Calculated properties

At the DFT (PBEsol) level, Hf<sub>2</sub>SiGeO<sub>8</sub> (I-4m2) (remark: doubtful) shows a mean bond length at the Ge site for 4-fold coordination of 1.739 Å.
At the SOGGA11 level, GeS<sub>2</sub> (Fdd2) shows a calculated width of the largest electronic gap close to E<sub>F</sub> of 2.583 eV and a calculated energy separation between the highest filled and lowest empty states of 2.583 eV. As measured, GeS2 (amorphous) has an optical gap of 3.07 eV (298 K, Tauc gap).
At the HSEsol level, the (100) surface of Cs2AuH5 (I4mm) (12.4 Å film) shows a calculated E<sub>g</sub> (direct) of 2.357 eV.
According to OFR2, Ca2Zn2CuAl (Cmcm) has an electronic DOS in a window of about ±0.4 eV centered on the Fermi energy of 0.454 states/eV per atom.